DFT (LDA) run on Pb2ScNbO6 [Pmm2] (remark: doubtful: it includes the strain energy of another functional's geometry) finished: formation enthalpy = -2.61 eV/atom
DFT (r2SCAN) run on Zn₃SiSe [No. 156] finished: formation enthalpy = -0.01 eV/atom
DFT-PBEsol run on BeCd₂HgTe₄ (beryllium cadmium mercury telluride) [No. 6] (remark: doubtful: it includes the strain energy of another functional's geometry) finished: formation enthalpy = -0.26 eV/atom
PBE+D3(BJ) run on In₂GaSb₃ (indium gallium antimonide) [No. 156] finished: formation enthalpy = -0.07 eV/atom
DFT-PBE run on InSc₃O₆ (indium scandium oxide) [No. 8] finished: formation enthalpy = -2.95 eV/atom
SevenNet-0 (machine-learned potential) run on ZrZn3 [P63/mmc] finished: formation enthalpy = -0.27 eV/atom
DFT-PBE run on RbI (rubidium iodide), two-dimensional structure (remark: doubtful: it includes the strain energy of another functional's geometry) finished: formation enthalpy = -1.55 eV/atom
DFT-PBE run on Ni₇Au₆Ge₂ (nickel gold germanide) [No. 227] finished: formation enthalpy = 0.02 eV/atom
MACE-MPA-0 (machine-learned potential) run on NaKTaNbO₆ [No. 146] finished: formation enthalpy = -2.68 eV/atom
DFT-PBE run on MgCdCu₂O₄ (magnesium cadmium copper oxide) [No. 156] finished: formation enthalpy = -1.08 eV/atom
SevenNet-l3i5 (machine-learned potential) run on Li₂As₃ (lithium arsenide) [No. 12] finished: formation enthalpy = -0.33 eV/atom
PET-OMat-S (machine-learned potential) run on LaGe (lanthanum germanide) [No. 62] finished: formation enthalpy = -0.85 eV/atom